Simulation summary

α-cristobalite SiO2(101) surface with 4.9 single silanols/nm², etch step (*O)2SiCl2 + HF(g) → (*O)SiCl2F + *OH (HF breaking the Si-O back bond; once the site has reacted with 1 HCl), supercell cross-section 1.63 nm² | r2SCAN+rVV10 | change in the slab's outward dipole per simulation cell from the unreacted surface to the products before desorption: 0.20 e Å
Si(100)-(2×1), with one H on each dimer atom, etch step (*Si)2(*SiH)SiBr + HCl(g) → (*Si)2SiBrCl + *SiH2 (HCl breaking the Si-Si dimer bond), 1.18 nm² cell | r2SCAN+rVV10 | post-reaction outward dipole of the simulation cell minus that of the pre-reaction surface (any gas-phase product excluded): 0.01 e Å